GGA-PBE gives Nb4VN5 in P-6m2, hexagonal a density of states within about 0.2 eV of the Fermi level of 0.138 states/eV per atom.